parkerite-type Ni₃Bi₂S₂, DFT structure at the r2SCAN level, a axis longest and c shortest; HSE06 + Boltzmann transport with a constant relaxation time (remark: the same calculation in r2SCAN missed its lab check on Hall coefficients for a constant mean free path); direction-averaged ordinary low-field Hall coefficient RH at 295 K (negative for electrons): 3.13 ×10⁻¹⁰ m³/C
free-standing (011) slab of monoclinic (P21/c) HfO₂ with 7 cation layers, clean slab; r2SCAN+rVV10 (remark: not checked against measurements; the k-mesh can miss a band edge); surface ionization potential on the side where the vacuum level lies higher: 6.47 eV; IP (surface with the lower vacuum level): 5.98 eV; EEA on the high-vacuum-level side of the film: 2.34 eV; electron affinity χ at the face with the lower vacuum level: 1.85 eV; calculated VBM–CBM gap (counting any surface states): 4.13 eV
gaseous MoEt, name: ethylmolybdenum; ωB97M-V without VV10//ωB97X-D3(BJ) (remark: not checked against measurements); rotationally averaged electronic polarisability in the static limit: 14.4 Å3
gaseous SnMe2Br, name: bromodimethyltin; ωB97M-V//ωB97X-D3(BJ) (remark: not checked against measurements); vertical IP: 7.85 eV; adiabatic ionization potential: 6.91 eV; VEA: 1.65 eV; EA_ad: 2.37 eV; vertical detachment energy (VDE) of the anion: 2.80 eV
L12 ScGa₃ (Pm-3m), structure optimized with r2SCAN; HSE; average Fermi velocity: 10.4 ×10⁵ m/s
the aqueous equilibrium [Fe(H2O)6]³⁺ + C3H3NS ⇌ [Fe(C3H3NS)(H2O)5]³⁺ + H2O, ligand, in any protonation state: thiazole; ωB97M-V/C-PCM//B3LYP-D4 with no outer waters (remark: the same calculation in ωB97M-V/SMD missed its lab check); log10 of the stability constant at 25 °C: 4.8
ionization equilibrium [Fe(C₃H₂O₄)(H₂O)₄]⁺ ⇌ H⁺ + [Fe(C₃H₂O₄)(OH)(H₂O)₃] in aqueous media, ligand, in any protonation state: malonate; r2SCAN-D4/SMD//B3LYP-D4 with no outer waters and a literature proton hydration energy (remark: the same calculation in ωB97M-V/SMD missed its lab check; the method's mean absolute error on like measurements is 4.0 log units); acid dissociation constant (pKa) at 25 °C: 0.9
overall reaction MoF₅(g) + (13/4) SiH₃Cl(g) = MoSi₂(s) + (5/4) SiF₄(g) + (13/4) H₂(g) + (13/4) HCl(g); ωB97M-V with measured sublimation enthalpies and rev-vdW-DF2's formation energy of the solid (remark: this method missed its lab check); enthalpy of reaction at 298 K: -6.59 eV
wurtzite aluminum nitride (P6<sub>3</sub>mc), Bi replacing Al, charge +2, defect conc. 1E20 cm-3, w/o free-carrier scattering; PBEsol (partly with r2SCAN force constants) + T-matrix and Boltzmann transport (remark: the same calculation in r2SCAN missed its lab check on dopants that give free carriers; the defect's scattering is probably a little low; from a small supercell, whose images affect the defect strongly); lattice thermal conductivity perpendicular to the c axis at 300 K: 96.1 W/m-K; κL ∥ c at 300 K: 100 W/m-K
dissociation of adsorbed BNB into adsorbed BN and B on Mo(321); optB88-vdW//rev-vdW-DF2 (remark: the same calculation in rev-vdW-DF2 missed its lab check; a lower path, on which other bonds change too, may exist); activation energy from the adsorbed reactant: 0.51 eV
6-atom Cu cluster on β-Si3N4(0001) with 6.0 Si-H and 6.0 NH per nm², most stable horizontal arrangement; r2SCAN+rVV10 (remark: the flat form isn't level); shortest Cu-Cu distance in the cluster: 2.29 Å; nearest-neighbour distance to surface H: 1.66 Å; sum of the Bader charges of the cluster atoms: -0.04 e; ms of the cluster (Hirshfeld, net): 0.0 μ_B; binding energy of the cluster to the surface, relative to the free cluster in the same frozen geometry (positive if bound): 2.16 eV
gaseous [ZnBr2]2, name: zinc dibromide dimer; B2GP-PLYP-D3(BJ)//ωB97X-D3(BJ); vertical IP: 10.39 eV
free-standing wz-GaN(10-10) (bulk space group P6_3mc, thickness of 6 cation layers), (2×1) surface cell of 33 Å², 5 H₂O adsorbed per side; r2SCAN+rVV10 (remark: not checked against measurements); surface relaxation of the metal-layer spacing d_1,2 compared with the bulk crystal (first layer outermost, mean of both surfaces): 0.2 %; surface relaxation of the metal-layer spacing d_2,3 compared with the bulk crystal (first layer outermost, mean of both surfaces): -0.1 %; surface relaxation of the metal-layer spacing d_3,4 compared with the bulk crystal (first layer outermost, mean of both surfaces): -0.1 %
W replacing Si at the coincidence heterointerface of the tetragonal polymorph of WSi₂, (110) face, and the N-terminated (111) face of TiN, TiN strained 1.2% and 0.4% to fit a 4:9 surface-cell match at 0.2°, antisite density one per 0.71 nm²; r²SCAN (remark: this method missed its lab check; an idealized interface, with no sites tried inside the TiN); Rice–Wang ΔW_sep per antisite atom (TiN fracture surface, < 0 embrittling): 1.09 eV; work-of-separation change per unit area with the antisite atom on the TiN fracture surface: 0.25 J m⁻²
bare RuAl(110), surface Ru atom (bonded to 6 Al and 4 Ru, and to Cl and Mo of the adsorbate; 0.3 Å above the adsorbate-free surface's top heavy atom) beside intact adsorbed MoO2Cl2, coverage 1.00 per nm²; r2SCAN ΔSCF on r2SCAN+rVV10 geometries (remark: its lab check passed, but had no case like this; partly dissociated, with a bond stretched by over 18%; at best metastable, as a reacted form is lower); binding energy offset of the ruthenium 3d5/2 photoemission peak from the substrate's own peak: 0.52 eV; initial-state component of the Ru 3d5/2 binding energy shift with respect to the substrate line: 0.60 eV; final-state contribution to the Ru 3d5/2 core-level shift relative to the substrate peak: -0.08 eV
one H2O molecule on free-standing pristine monolayer InSe; rev-vdW-DF2 on r2SCAN+rVV10 geometries (remark: r2SCAN+rVV10 missed its lab check on the few such cases measured; bonds of the sheet break open; an electronic state is unsure; partly strain, at r2SCAN+rVV10's lattice constant); energy barrier from the in-pore well to the highest point of the permeation path: 0.73 eV
CH₂CNCH₂ adsorbate on the Ni/Si-terminated NiSi(111) facet; RPBE//rev-vdW-DF2 (remark: the same calculation in rev-vdW-DF2 missed its lab check; the surface itself rearranges); formation energy relative to CH₄(g), NH₃(g) and H₂(g): 4.43 eV
amorphous InGaZnO4, O atom (bonded to 1 In, 2 Ga and 1 Zn; 2.70 Å from the defect) at interstitial H (charge -1; as H on metal; nearest metals Ga at 1.6 Å, In at 2.5 Å, In at 2.8 Å, In at 3.1 Å and Ga at 3.2 Å); r²SCAN (remark: such values missed their lab check; a learned potential made the glass; usually not the lowest form at this charge; the sign means little, as η is near 1); ¹⁷O quadrupolar coupling constant C_Q: -1.84 MHz; EFG tensor asymmetry: 0.99
organosilicate glass (SiCOH) with CH3/Si = 1/3 (Si₃₀C₁₀O₅₅H₃₀ model), one NH3 molecule, at the bottleneck of one simulation cell, in a ring of 13 Si and 13 O, centered 1.11 Å from the nearest atom of the unperturbed glass, shortest contact H–H 2.08 Å; transition-state theory on r2SCAN+rVV10 (remark: not checked against measurements; the glass is a bond-switching model; a lower path may be missing; the top is approximate, as no saddle converged; uncertain by an order of magnitude or more; a real film may be far more permeable); log₁₀[P/(mol m⁻¹ s⁻¹ Pa⁻¹)] (that cell, dilute gas, 200 °C): -17.9; log₁₀[P/(mol m⁻¹ s⁻¹ Pa⁻¹)] (that cell, dilute gas, 400 °C): -16.9
diamond cubic Si (Fd-3m), vanadium at an interstitial site, charge 0, spin 5/2, about Td symmetry, nucleus: Si with 4 Si at 2.35 to 2.36 Å, 4.51 Å from the atom with the most spin, mean of 12 alike; r2SCAN on HSE06 geometries (remark: the ground state is unsure; the isotropic part lacks core polarization); isotropic HFCC of ²⁹Si: -4.57 MHz; silicon-29 dipolar hyperfine coupling constant (A∥ − A_iso)/2: -0.07 MHz
Σ67 (337)[1-10] symmetric tilt grain boundary in fcc Ir; r²SCAN; min. Ir-Ir interatomic distance, d_min: 2.49 Å
symmetric tilt grain boundary (112)[1-10] of C11b-type WSi₂; LAK + Landauer transport (remark: the same calculation in r2SCAN missed its lab check on pure metals' clean boundaries; sensitive to the cell, as the crystal has few channels); area-specific resistance: 10.8 fΩ m²; mean electron reflection probability: 60.5 %; ballistic Landauer conductance per unit area: 0.05607 ×10¹⁵ S/m²
o-Hf₀.₅Zr₀.₅O₂ (Pca2₁, polar), coherently strained (111) film, +3% biaxial, disorder represented by one Hf₁₆Zr₁₆O₆₄ quasirandom cell, single ferroelectric domain, 1-axis long, 3-axis parallel to the fluorite-referenced polarization; r2SCAN+rVV10 (remark: not checked against measurements); C11: 248 GPa; C22: 367 GPa; C33: 369 GPa; C23: 103 GPa; C13: 54 GPa; C12: 76 GPa
H:Si₀.₅Ge₀.₅(100)-(2×1) with both atoms of every dimer singly H-terminated, Xe atom (no bond to the surface) of reacted XeF2 (split into Xe (with no bond to the surface), F (on Si) and F (on Ge)), adsorbed at an areal density of 0.82/nm²; HSE06 ΔSCF on r2SCAN+rVV10 geometries (remark: its lab check passed, but had no case like this; one random arrangement of the alloy; other products may be lower); BE(Xe 3d5/2) relative to E_vac of the surface prior to adsorption (single-line experimental calibration): 675.04 eV